Calculated properties

crystal; system; method; remark; ²H QCC (C_Q) [MHz]; asymmetry ηQ of the quadrupole coupling tensor
amorphous InGaZnO4; "H atom (neighbours In at 1.75 Å (which has 4 O), Zn at 1.99 Å (3 O); nearest O at 2.54 and 2.60 Å) at an O vacancy holding one H (charge -1; as H on metal; the missing O was bonded to 3 In and 1 Zn; nearest metals Zn at 1.6 Å, In at 2.0 Å, In at 2.3 Å, In at 2.5 Å and Ga at 3.6 Å)"; LAK on r²SCAN geometries; "such values missed their lab check, which had only other elements; a learned potential made the glass; metals trap two of the electrons, and in HSE06 such forms are almost never as stable as charge +1"; 0.055; 0.18